Simulation summary

the gas-phase reaction ZnH(SMe) → Zn + MeSH was studied in PBE0-D3(BJ) (remark: not checked against measurements), where its ΔH(298 K) of reaction equals 63.2 kJ/mol and its reaction entropy at a temperature of 298 K and a pressure of 1 bar equals 103 J/(mol K).

Within PBE0-D3(BJ), the gas-phase reaction Al(C2H5)2(CH3) → AlH(C2H5)(CH3) + C2H4 (remark: the same calculation in ωB97M-V missed its lab check) is found to have an enthalpy change for the reaction at 298 K of 133.9 kJ/mol and an entropy change on reaction at a temperature of 298 K and a pressure of 1 bar of 156 J/(mol K).

Within PBE0-D3(BJ), the gas-phase reaction Ir(C5Me5)(cod) + NH3 → Ir(NH2)(cod) + C5Me5H (cod: 1,5-cyclooctadiene) (remark: not checked against measurements; a species has a lower, rearranged form) is found to have a ΔH(298 K) of reaction of 238.7 kJ/mol and a reaction entropy at a temperature of 298 K and a pressure of 1 bar of 56 J/(mol K).

the gas-phase silylation Ir(acac)(CO)2 + SiH4 → Ir(SiH3)(CO)2 + Hacac (Hacac: acetylacetone (enol), acac: acetylacetonate) was studied in PBE0-D3(BJ)//ωB97X-D3(BJ) (remark: not checked against measurements), where its molar reaction enthalpy Δ_rH at T = 298 K equals 120.1 kJ/mol.